[r²SCAN] amorphous FeYSiB (atomic ratio Fe:Y:Si:B = 55:20:12:13) (remark: a learned potential made the glass; this method failed its lab check): phonon contribution to the thermal conductivity at 300 K = 0.57 W m-1 K-1
[r2SCAN+rVV10] amorphous Ta–Ba–O (21.6 at.% Ta, 12.2 at.% Ba and 66.2 at.% O) (remark: a learned potential made the glass; this method failed its lab check; its conductivities tend to be low): Allen-Feldman thermal conductivity at 100 K = 0.305 W m-1 K-1, Allen-Feldman thermal conductivity at 150 K = 0.383 W m-1 K-1, Allen-Feldman thermal conductivity at 200 K = 0.438 W m-1 K-1, Allen-Feldman thermal conductivity at 250 K = 0.478 W m-1 K-1, Allen-Feldman thermal conductivity at 400 K = 0.545 W m-1 K-1, Allen-Feldman thermal conductivity at 500 K = 0.567 W m-1 K-1
[r2SCAN+rVV10] amorphous SnGeTeSe (atomic ratio Sn:Ge:Te:Se = 9:21:5:65) (remark: a learned potential made the glass): volumetric mass density = 4.519 g/cm^3, Young's modulus = 17.737 GPa, ⟨CN⟩ = 2.603, average bond distance = 2.448 Å, energy of formation ΔEf = -0.197 eV/atom
[r2SCAN+rVV10] amorphous In–Ga–Ge–O (17.1 at.% In, 10.6 at.% Ga, 10.2 at.% Ge and 62 at.% O) (remark: a learned potential made the glass; this method failed its lab check; its conductivities tend to be low): κAF at 300 K = 0.734 W m-1 K-1, thermal diffusivity at 300 K = 0.302 mm²/s